Computed values

Calculations on a complex of Re replacing Mo and C replacing S in molybdenite (MoS₂) (space group P6₃/mmc, No. 194) (2H polytype, at the measured lattice, charge 0, Cs symmetry, local vibrational mode: the highest of 3) with RPBE yield a wave number within the harmonic approximation of 593 1/cm. Calculations on Ir in an interstitial position in baddeleyite-type HfO₂ (charge +2, spin 1/2, about Ci symmetry, nucleus: Hf with 7 O at 2.04 to 2.26 Å, 3.78 Å from the atom with the most spin, mean of 2 alike) with DFT-HSE06 (remark: hardly checked against measurements for such a metal; the isotropic part lacks core polarization) yield a ¹⁷⁷Hf principal hyperfine coupling constant (smallest in magnitude) of -1.63 MHz, a ¹⁷⁷Hf HFC principal value Aii (second largest in magnitude) of -1.77 MHz and a principal component of A(¹⁷⁷Hf) with the largest absolute value of -1.94 MHz. With r2SCAN with semicore states, we obtain for an In atom (bonded to 6 O at 2.08 to 2.32 Å) in In-Ga-O in the amorphous phase (In:Ga at. ratio 3:1) (defect-free, melt-quenched sample 7) (remark: such values missed their lab check, which had only other elements; a learned potential made the glass) a ¹¹⁵In C_Q of -172 MHz. With PBEsol ΔSCF on HSE06 geometries, we obtain for an N atom (bonded to 2 Si at 1.73 to 1.74 Å and 1 Ga at 1.88 Å; 2.9 Å from the defect's centre; 1.1 Å into the amorphous Si3N4 from the interface at the Ga face (0001) of GaN) at an N dangling bond (backed by two Si and one Ga) (charge -1; 1.3 Å into the amorphous Si3N4 from the interface at the Ga face (0001) of GaN) in a stack of Si₃N₄/GaN structure with polar interfaces (remark: atoms' shifts narrowly missed their lab check; one small model of the interface) a change in the same atom's N 1s binding energy on introducing the defect of -0.52 eV, an initial-state part of the defect-induced N 1s BE shift (same atom, with vs. without the defect) of -0.49 eV and a contribution of final-state screening to the nitrogen 1s XPS shift compared with the same atom without the defect of -0.03 eV. With HSE06 on r2SCAN geometries, we obtain for AlAs (F-43m) at 6.25% C occupancy of the Al site (1.4×10²¹ C atoms per cm³) (neutral dopants arranged periodically, fixed undoped r2SCAN cell, without spin-orbit interaction) (remark: not checked against measurements; a negative gap means that bands overlap) a calculated minimum filled-to-empty band gap E_gap of the doped material across the Brillouin-zone sampling points of -0.001 eV. Calculations on gaseous VO(OEt)3 (name: triethoxooxovanadium) with ωB97M-V without VV10//ωB97X-D3(BJ) yield a dipole moment of 1.03 D. With rev-vdW-DF2, we obtain for the band of the bend of OH bonded to Si (the highest in wavenumber of 3 such; one mode per cell) at the reacting site before the step Sn-O-H* + HfCl4 → Sn-O-HfCl3* + HCl (earlier: SnCl4 binds at O-H and loses Cl as HCl, then H2O replaces the grafted group's Cl with OH, releasing HCl (three times)) on alpha-cristobalite SiO₂ (101) surface carrying 4.9 × 10¹⁴ single silanols/cm² (in-plane cell area of 1.6 nm²) (remark: not checked against measurements) an IR band intensity per simulation cell (electric field along the surface normal) of 19 km/mol. With LDA on r2SCAN+rVV10 geometries, we obtain for a freestanding (101̄0)-oriented film of wurtzite AlN (P63mc, 6 cation layers thick) (dopants in the middle layers: 1 Ga for Al in a bare 3×2 cell of 92 Å²) (remark: not checked against measurements) a solution energy (taking up wurtzite GaN and giving off wurtzite AlN) of 0.025 eV per Ga and a magnitude of the change in the vacuum-level step ΔE_vac due to doping of 0.00 eV. Calculations on a complex of Be replacing Si and Al replacing Si in 4H-SiC (space group P6₃mc, No. 186) (4H polytype, charge -1, spin 1, on the hexagonal site of Si and the hexagonal site of Si, about C1 symmetry, nucleus: C with 3 Si at 1.85 to 1.87 Å and 1 Al at 2.01 Å, 5.46 Å from the atom with the most spin) with DD-PBE0 on HSE06 geometries (remark: the ground state is unsure) yield an isotropic ¹³C hyperfine coupling constant of 6.32 MHz, a dipolar part of the ¹³C hyperfine interaction, (A∥ − A_iso)/2 of 5.74 MHz and a net unpaired spin inside the atomic Voronoi polyhedron of 0.111 electrons. Calculations on the Ru impurity in a Σ3(110) twist boundary of BCC Mo (substitutional (Mo replaced), solute loading 2.37 atoms per nm²) with DFT-r2SCAN yield a nearest-neighbour Ru–Mo spacing (minimum) of 2.67 Å, a net atomic charge of the Ru solute from Bader analysis of -0.85 e and a grain boundary expansion relative to the clean boundary, measured along the boundary normal of -0.04 Å. Calculations on Fe replacing Y in bixbyite Y₂O₃ (charge +1, spin 2, on the Y site with 6 O at a mean 2.28 Å, about Ci symmetry, nucleus: Y with 6 O at 2.23 to 2.43 Å, 3.47 Å from the atom with the most spin, mean of 2 alike) with PBEsol on HSE06 geometries (remark: hardly checked against measurements for such a metal; the isotropic part lacks core polarization) yield a ⁸⁹Y isotropic hyperfine coupling constant of -1.40 MHz and an axial component b of the ⁸⁹Y hyperfine tensor (where A∥ = a + 2b) of -0.24 MHz. With r2SCAN+rVV10, we obtain for aluminum and tungsten co-doped ZrO₂, antipolar orthorhombic phase (Pbca), at 12.5% and 6.25% of cation sites, respectively (zero external stress, random alloy modelled by one Zr₂₆Al₄W₂O₆₄ SQS) an effective coordination number of O of 3.2 and a mean O bond length of 2.098 Å. Calculations on the reaction SiH2I2* → SiH2I* + I* on Si-terminated IrSi(011) (axes b < a < c) precovered with 2.5 CH2CHCH2 per nm² (in-plane cell area 1.57 nm²) with optB88-vdW//rev-vdW-DF2 (remark: the same calculation in rev-vdW-DF2 missed its lab check on clean surfaces' barriers; the saddle is mainly another motion than the bond's breaking) yield a reverse activation barrier from the separately adsorbed products of 2.65 eV. With DFT-r2SCAN, we obtain for Fe replacing Al in cubic AlGa₃P₄ (space group P4̄3m, No. 215) (chemically ordered alloy) a Bader charge of the Fe atom in charge state 0 of 0.94 e, a Bader charge of the Fe atom in charge state -1 of 0.80 e and a Bader charge of the Fe atom in charge state -2 of 0.55 e. With B2GP-PLYP-D3(BJ)//ωB97X-D3(BJ), we obtain for the gas-phase dissociative electron attachment e⁻ + Co(EtCp)(OH) → Co(EtCp)⁻ + OH (remark: not checked against measurements) a 0 K thermochemical threshold energy of 3.16 eV. With DFT-r2SCAN, we obtain for the V_Al–He complex in tetragonal AlTiN₂ (space group I4₁/amd, No. 141) (He coordinated by 6 N + 4 Al, with an Ti_Al antisite) a partial charge on helium from Bader analysis of -0.06 e and a He Bader volume of 4.7 Å^3. Calculations on an O atom (neighbours Zn at 1.96 Å (which has 4 O), Zn at 2.00 Å (4 O), In at 2.14 Å (5 O), In at 2.35 Å (6 O)) in amorphous mixed oxide of indium, gallium and zinc in the atomic proportions 5:1:6 (quenched, defect-free, sample ID 5, 1 eV broadening applied, energy calibrant: measured ZnO peak) with r2SCAN with half a core hole (remark: such values missed their lab check; a learned potential made the glass) yield a rising-edge energy at 0.25 Mb in the O K-edge absorption spectrum of 531.62 eV, a normalized first moment of the O K-edge XAS spectrum over 528–548 eV of 538.39 eV and a photon energy hν of the single maximum in the O K-edge photoabsorption cross-section of 537.8 eV. With rev-vdW-DF2 with HSE06 band edges, we obtain for Ca replacing Bi in rhombohedral Bi₂Te₃ (space group R3̄m, No. 166) (atoms exchanged with reservoirs of the pure elements) (remark: not checked against measurements) a defect formation enthalpy with the Fermi energy at midgap of -2.43 eV and a most stable charge state with the Fermi level at midgap of -1 e. With r2SCAN on HSE06 geometries, we obtain for a vacancy of In next to interstitial H in zinc-blende InP (space group F-43m) (charge -1, spin 1/2, about Cs symmetry) a spin population summed over all H atoms of 0.01 electrons, a spin population summed over all In atoms of 0.03 electrons and a spin population summed over all P atoms of 0.96 electrons. With r2SCAN+rVV10, we obtain for the reaction SiH2Cl2(g) + H* → SiH2Cl* + HCl(g) (exchange with a surface group; the molecule's Cl atom bonds to the surface group's H atom, and the rest of the molecule stays on the surface) at a surface In atom on H-precovered InN(0001) (H-covered to 0.75 monolayer, 1.30 nm² periodic surface cell) (remark: not checked against measurements; other bonds change too) an activation energy from an intermediate of 1.38 eV, a transition-state energy relative to the separated reactants of 0.10 eV, a reverse barrier from an intermediate of 0.98 eV and an overall kinetic barrier for reaction and desorption (largest cumulative climb between any state and a later one) of 1.81 eV. With DFT-HSE06, we obtain for a complex of O replacing N and Fe replacing Ga in wurtzite GaN (space group P6₃mc, No. 186) (charge 0, spin 2, about Cs symmetry, nucleus: Ga with 4 N at 1.91 to 1.96 Å, 3.2 Å from the atom with the most spin, mean of 2 alike) (remark: the isotropic part lacks core polarization) a smallest-magnitude principal value of the ⁶⁹Ga hyperfine tensor of 7.21 MHz, a gallium-69 hyperfine parameter along the principal axis of second-strongest coupling of 8.00 MHz and a ⁶⁹Ga principal hyperfine coupling constant (largest in magnitude) of 9.66 MHz. Calculations on an In atom (bonded to 6 O; 3.97 Å from the defect) at interstitial H (charge -1; as H on metal; nearest metals In at 1.8 Å, In at 1.9 Å, In at 2.9 Å, In at 3.0 Å and Ga at 3.7 Å) in amorphous In-Ga oxide (In:Ga = 2:1) with HSE06 on r2SCAN geometries (remark: such values missed their lab check, which had only other elements; a learned potential made the glass; usually not the lowest form at this charge) yield a ¹¹⁵In C_Q of 259 MHz. With DFT-PBEsol, we obtain for the band of the S-H stretch of hydrogen-bonded SH2 bonded to Zn (the higher in wavenumber of 2 such; one mode per cell) at the reacting site after the step S-H* + SiMe3(NMe2) → S-SiMe3* + HNMe2 on zinc-blende ZnS(110), with one H2S for each top Zn, a third of them split into SH and H (1.2 nm² cell) (remark: not checked against measurements; the product may have lower forms) an IR band intensity per simulation cell (electric field along the surface normal) of 0.0 km/mol. Calculations on the band of the symmetric N-H stretch of hydrogen-bonded NH2 bonded to Hf and Si (one mode per cell) at the reacting site after the step N-HfCl3* + N2H4 → N-HfCl2(NHNH2)* + HCl (earlier: HfCl4 binds at N-H and loses Cl as HCl) on β-Si₃N₄(0001) with 6.0 NH₂/nm² and 6.0 NH/nm² (in-plane cell area of 1.5 nm²) with DFT-PBEsol (remark: not checked against measurements; the product may have lower forms) yield an IR band intensity per simulation cell (electric field along the surface normal) of 21 km/mol. Calculations on the vapor-phase ligand metathesis of Sn(CH₃)₂Cl₂ with Al(CH₃)₃ giving Sn(CH₃)₃Cl and Al(CH₃)₂Cl with transition-state theory with Eckart tunneling on ωB97M-V//ωB97X-D3(BJ) (remark: not checked against measurements; overstated, as the saddle lies below the reactants) yield a log10 of the fraction of collisions leading to reaction at 100 °C (high-pressure limit) of -7.5, a log10 of the fraction of collisions leading to reaction at 200 °C (high-pressure limit) of -7.2, a log10 of the fraction of collisions leading to reaction at 300 °C (high-pressure limit) of -6.9 and a log10 of the fraction of collisions leading to reaction at 400 °C (high-pressure limit) of -6.7. With HSE06//r2SCAN+rVV10, we obtain for the removal of one surface atom as GeI(g) on initially bare Ge(100), with buckled dimers (p(2×2)), after adsorbing 1.6 I per nm² (1.28 nm² cell) (remark: not checked against measurements; an upper bound) an energy required for removal at the least strongly held site found, any ligands being taken from the surface of 3.99 eV. With ωB97X-D3(BJ), we obtain for the gas-phase protolysis RhCl3 + H2O2 → Rh(OOH)Cl2 + HCl (remark: a ground state's spin is unsure) a r(Rh–O) for the bond formed in the first product of 1.88 Å, a MBO(Rh–O) for the new bond in the first product of 1.22 and a net atomic charge of Rh in the first product by Hirshfeld partitioning of 0.47 e. With DFT-r2SCAN, we obtain for Si at the Σ13 (510)[001] symmetric tilt grain boundary in fcc Cu (solute swapped for a Cu atom 2.2 Å from the plane of the boundary, one per 0.98 nm² of boundary area) (remark: this method missed its lab check) an energy change on moving the solute from a substitutional site in bulk Cu to the segregation site of -0.08 eV. With binary-encounter-Bethe (BEB) theory on Hartree-Fock orbitals with an ωB97M-V threshold, we obtain for gaseous BeBr2 (name: beryllium dibromide) (remark: this method missed its lab check) a peak electron-impact total ionization cross section (TICS) of 9.56 Å². Calculations on isolated Ni(ads) at step B (triangular microfacet) of Ir(111) with transition-state theory on r2SCAN+rVV10 (remark: this method missed its lab check on barriers; the search for paths was incomplete; a saddle lies slightly off the traced path) yield a k_terrace per path for hopping (T = 25 °C) of 1.2e+08 s⁻¹, a k_terrace per path for hopping (T = 100 °C) of 9.1e+08 s⁻¹, a k_terrace per path for hopping (T = 250 °C) of 9.1e+09 s⁻¹ and a k_terrace per path for hopping (T = 400 °C) of 3.3e+10 s⁻¹. With DFT-r2SCAN, we obtain for vanadium diffusion by exchange with a vacancy in cubic AlRu (space group Pm3̄m, No. 221) (begun from V on an Ru site and an Ru vacancy, lowest pair configuration with V relocated to an Al site) a vanadium Bader net charge in the minimum-energy state of 1.12 e, a local magnetic moment on V in the most stable configuration of 0 μ_B, a ΔV_rel (ground state) of 2.0 Å^3, a nearest vanadium-ruthenium separation in the lowest-energy state of 2.40 Å and a nearest vanadium-aluminum separation in the lowest-energy state of 2.82 Å. Calculations on the band of the antisymmetric C-H stretch of CH3 bonded to N (2 modes per cell) at the reacting site after the step SiMe3(NMe2) → SiMe3* + NMe2* on bare (111)-oriented Al (in-plane cell area of 1.1 nm²) with r2SCAN+rVV10 (remark: such values missed their lab check in r2SCAN+rVV10; the product may have lower forms) yield a mean harmonic wavenumber weighted by IR intensity of 3035 1/cm, a Morse-estimated fundamental ν01 of 2900 1/cm and a ν̃_harm with H replaced by ²H of 2246 1/cm.